Computed values

compound, space group, system, functional, result
Si2SSe3, C2/m, C2/m order with 0% unlike pairs, r2SCAN+D3(BJ), energy relative to the Cm order -0.182 meV/atom
CrHgO2, #166, spins up-up-down-down, DFT-LDA, net moment 0.00 μB/atom
GaBN2, #115, +2% uniaxial strain along [110], HSE, "calculated smallest direct gap 4.750 eV; energy relative to the unstrained cell 3.543 meV/atom; uniaxial stress, positive in tension 6.858 GPa"
ordered Mg0.5Hg0.25Zn0.25S, #160, R3m order with 10% unlike pairs, PET-OMat-S (machine-learned potential), volume 23.3 Å³/atom
YSc2Hf3N6, #12, -, PET-OMAD-S (machine-learned potential), lowest optical phonon at the zone centre (negative if imaginary) 140.0 cm⁻¹
ordered Zn0.75Hg0.25S0.75Se0.25, #38, -, v2-sregTM, hole mass (harmonic mean over directions) 0.309 m_e
Au3Ag4Si, P4/mmm, at 9 GPa, r²SCAN, volume 16.1 Å³/atom
Cu7Sn, #225, -, SevenNet-0 (machine-learned potential), lowest optical phonon at the zone centre (negative if imaginary) 63.59 cm⁻¹